First-principles data

Crystal & Symmetry & Case & Method & S adsorption energy (BEEF-vdW) [eV] \\
\hline
Ti2TcSi6 & C222 & (001) surface, slab: large & BEEF-vdW, on RPBE's structures & -1.93 \\
LiCu$_{6}$Al$_{3}$ & P2$_{1}$/m & (100) face & BEEF-vdW, on RPBE's structures & -1.81 \\
TiAsTe & Immm & (001) face, slab: large & BEEF-vdW, on RPBE's structures & -1.54 \\
Cu$_{7}$Al & Fm$\bar{3}$m & (100) face, slab: large & BEEF-vdW, on RPBE's structures & -1.72 \\